Simulation summary

We ran r²SCAN+rVV10 on monoclinic Ni2Sb2Se5 (P21/m) and found that its net moment is 0.00 μB per atom. We ran r²SCAN on the (105) surface of Mn3Ga2 (I4/mmm) and found that its work function is 4.47 eV. When triclinic Fe3Mn12NaNiO36W6 (P1) is calculated with r²SCAN+U, the bulk modulus is 118 GPa. We ran r²SCAN on ScCo2Si (Fm-3m) and found that its volume is 12.5 Å³ per atom. When monoclinic Ag2CuF2O4S (Cm) is calculated with r²SCAN (remark: the magnetic order is undecided), the net moment is 0.10 μB per atom. When tetragonal Cr2LuZn4 (I4/mmm) (double counting: fixed, bands: r2scan, kelvin: 600) is calculated with r²SCAN+DMFT at 600 K with a fixed double counting, the magnetic ions' share of the states at the poorer edge of the gap by DMFT, taken as 0 if there is no gap or a wide band sets it is 0.00 %. We ran PBEsol+DMFT at 600 K with a fixed double counting on CoNiPt2 (P4/mmm) (double counting: fixed, kelvin: 600) and found that its magnetic ions' share of the states at the poorer edge of the gap by DMFT, taken as 0 if there is no gap or a wide band sets it is 0.00 %. When monoclinic B2CoO6Y (C2/c) is calculated with r²SCAN+U, the energy of formation is -2.64 eV per atom. We ran r²SCAN on monoclinic NbO4Os (P21/c) and found that its volume is 10.9 Å³ per atom. We ran r²SCAN+U on monoclinic CuFeInO4 (Cm) and found that its theoretical least direct gap is 1.71 eV. When Fe11O16 (Cc) is calculated with r²SCAN+U, the density is 4.91 g/cm³ and the energy above competing phases is 66 meV/atom. We ran r²SCAN+rVV10 on FeS2 (I-42d) and found that its theoretical band gap is 0.00 eV.